First-principles data

According to PBE, S2SeZn3 (C222) (-1.2% uniaxial deformation along [010]) has a unit cell dimension a of 3.847 Å, a cell length b of 6.681 Å, a unit-cell edge length c of 8.899 Å, a ρ of 4.926 g cm⁻³, an average nearest-neighbor distance of 2.416 Å and a d_min(S–first shell) of 2.401 Å.